Simulation summary

| crystal | symmetry | system | theory | remark | relative formation energy of Ti (most stable site = 0) under extreme Si-rich conditions, at which a native defect forms at no energy cost [eV] |
|---|---|---|---|---|---|
| NiSi₂ | Fm3̄m | substitutional Ti impurity at the Ni site | PBEsol | not checked against measurements; the real crystal may never be dilute in its defects; only metastable, as the same atoms are lower as a pair | 0.50 |